## HfV in P-6m2, at 10 GPa
AM05 results
magnetic moment per atom: 0.5 μ_B/atom

## cubic CoFe in Pm-3m, under uniaxial strain of +2% in the [111] direction, other dimensions fixed
LDA results
magnetic moment per atom: 2.2 μ_B/atom
experiment: unstrained CoFe (Pm-3m): saturation moment per atom 2.4 μB (nearly complete atomic order)

## vanadium(III) oxybromide, ultrathin sheet, +2% equibiaxial in-plane strain
PBEsol results
magnetic moment per atom: 0.7 μ_B/atom

## monoclinic Ir2Co3Ni in C2/m
PBEsol results
magnetic moment per atom: 0.9 μ_B/atom

## cubic Pr2TiCoO6 in Fm-3m
PBEsol results
magnetic moment per atom: 0.4 μ_B/atom

## MnFeCo2Ni4 in Pmm2, +2.25% biaxial strain in the (001) plane
PBE results
magnetic moment per atom: 1.4 μ_B/atom

## rhombohedral V2Te3 in R-3, +2% biaxial strain parallel to (0001)
r2SCAN results
magnetic moment per atom: 0.8 μ_B/atom

## Ca2ScMnBi4 in P-4m2
r2SCAN results
magnetic moment per atom: 0.5 μ_B/atom

## K2Pd3CrO6 in R-3m
r2SCAN results
magnetic moment per atom: 0.2 μ_B/atom

## vanadyl molybdate, ultrathin sheet, in-plane uniaxial ε = +1%, ⊥ shortest lattice translation
HSE03 results
remark: doubtful
magnetic moment per atom: 0.1 μ_B/atom

## tetragonal Fe2PtNi2 in I4mm
rSCAN results
magnetic moment per atom: 1.5 μ_B/atom

## iron telluride, ultrathin sheet
PBE results
magnetic moment per atom: 1.0 μ_B/atom